Calculated properties

When tetragonal Ba1 La1 O6 Ti2 (#123) is calculated with HSE06, the density of states within about 0.4 eV of the Fermi level is 0.226 states/eV per atom.
We ran PBEsol on monoclinic Ag9 Ca2 Sr1 (#12) and found that its density of states within about 0.4 eV of the Fermi level is 0.424 states/eV per atom.
We ran HSE12s on the Ru(Fe) defect in cubic Fe4 Mn1 Sc1 (#216) (1 in 16) (remark: doubtful: the run may have ended in a false, metastable or unconverged electronic or spin state) and found that its density of states within about 0.4 eV of the Fermi level is 0.548 states/eV per atom, its spin polarisation near the Fermi level is -34.86 %, its net spin moment of the cell is 61.75 μB and its largest spin moment on one atom is 4.494 μB.
We ran r2SCAN+D3(BJ) on the F(i)^{0} defect in cubic F3 Lu1 (#221) (32-atom cell, Lu-rich) (remark: doubtful: it includes the strain energy of another functional's geometry) and found that its defect formation energy is 6.0 eV.
We ran r2SCAN on the tetragonal Mn3 Si4 (101) surface (#139) (8.5 Å film) and found that its surface energy is 1.8 J/m2.
When monoclinic Mo3 S3 Se1 Te2 (#8) is calculated with r2SCAN+rVV10, the hole mass (harmonic mean over directions) is 0.935 m_e, the shear modulus (Hill average) is 35.41 GPa, the Young's modulus (Hill average) is 86.12 GPa, the energy of mixing from Mo3S4Te2 and Mo3Se4Te2 in the Cm structure is 9.611 meV/atom and the Poisson's ratio (Hill average) is 0.216.
We ran LDA on YLuCl2Br4 (C2) (remark: doubtful: it includes the strain energy of another functional's geometry) and found that its energy of formation is -2.3 eV/atom.
We ran PBEsol+DMFT on monoclinic Os1 Ru3 Se4 Te4 (#12) and found that its largest lasting moment of a d shell in the paramagnet is 0.030 μB and its largest instantaneous moment of a d shell is 1.362 μB.
When monoclinic Se10 Sn4 Ti1 (#12) is calculated with HISS, the theoretical smallest direct gap is 1.553 eV.
When the V(Nb)^{0} defect (site 4 of 4) in triclinic C6 Nb4 Ta1 Ti1 (#1) (36-atom cell, from the pure elements) is calculated with MACE-MPA-0 (machine-learned potential), the defect formation energy is 4.9 eV.
When Pb3GeSn8S8Te2Se2 (Cm) is calculated with r2SCAN, the energy of formation is -0.4 eV/atom.
We ran r2SCAN on the Cu(Y)^{0} defect in trigonal Al3 Cu2 Ni1 Y3 (#157) (27-atom cell) and found that its mean outward shift of the defect site's first shell of neighbours is -0.113 Å and its largest shift of a host atom is 0.246 Å.